Within DFT-r2SCAN, B on Si's site next to interstitial Cu in alpha-quartz SiO2 (P3221) (charge 0) is found to have a Bader charge on a single O atom at 3.2 Å from the defect centre of -1.60 e, a Bader charge on a single O atom at 3.3 Å from the defect centre of -1.64 e, a Bader charge on a single O atom at 3.4 Å from the defect centre of -1.63 e, a Bader charge on a single Si atom at 3.5 Å from the defect centre of 3.26 e, a Bader charge on a single Si atom at 3.6 Å from the defect centre of 3.25 e and a Bader charge on a single Si atom at 3.7 Å from the defect centre of 3.26 e. Within r2SCAN on r2SCAN+rVV10 geometries, an O atom (bonded to H and C, and to Si of the surface) of intact adsorbed EtOH on clean (10-10) surface of β-Si3N4 (adsorption density 0.76 nm⁻²) (remark: a bond of the surface opens) is found to have a Bader effective charge of oxygen in the ground state of -1.38 e, a Bader charge on O in the core-hole state, including the charge of the hole of -0.87 e and a Bader electron gain ΔN of the adsorbate in response to core ionization (overestimates the transferred charge) of 0.16.